DFT results

Kurrol's salt (sodium metaphosphate) (#14); hybrid DFT (HSE06); calculated Eg^dir: 7.06 eV
silver zinc indium telluride (AgZn2InTe4) (#82); hybrid DFT (HSE06); calculated Eg^dir: 1.34 eV
wurtz-stannite Ag2CdGeS4; r²SCANh; calculated Eg^dir: 1.74 eV; calculated energy gap including spin-orbit interaction: 1.73 eV; ρ: 4.78 g cm⁻³; energy relative to competing phases: -11 meV/atom [measured: density = 4.8334 g/cm³ (orthorhombic, Pmn2_1, X-ray density); Ag2CdGeS4 (orthorhombic, Pna2_1, Pna21): band gap = 2.32 eV]
cadmium zinc oxide (CdZn2O3) (#9); hybrid DFT (HSE06); calculated Eg^dir: 1.73 eV